Q: What does PET-OMat-S (machine-learned potential) give for Al12CoNi2 in C2/m (remark: doubtful: the cell and its end members may not have kept one structure)?
A: The mixing enthalpy with respect to Cmmm Al4Co and Cmmm Al4Ni is 27.88 meV per atom.